Task: estimate the DFT (PBEsol) result for cobalt digermanide [C2/m, #12].
Answer: volume 14.1 Å³ per atom

Q: What does DFT (PBEsol) give for K2MnI2Cl4 [I4/mmm, #139]?
A: The volume is 29.0 Å³ per atom.

Q: What does MACE-MPA-0 (machine-learned potential) give for Cu2SbPS6 [Cm, #8]?
A: The volume is 24.6 Å³ per atom.

Task: estimate the DFT (PBEsol) result for YFeSi [P4/nmm].
Answer: volume 17.1 Å³ per atom

Task: estimate the r²SCAN+D3(BJ) result for Ti3V2Al [Cmmm, #65].
Answer: volume 15.1 Å³ per atom

Q: What does r2SCAN meta-GGA give for B8P6SbAs [Amm2, #38]?
A: The volume is 12.6 Å³ per atom.

Task: estimate the HSE06 hybrid DFT result for Fe6GeGa [P-6m2, #187] (remark: doubtful).
Answer: volume 13.1 Å³ per atom

Q: What does DFT (PBEsol) give for VWMoRu [F-43m, #216]?
A: The volume is 14.3 Å³ per atom.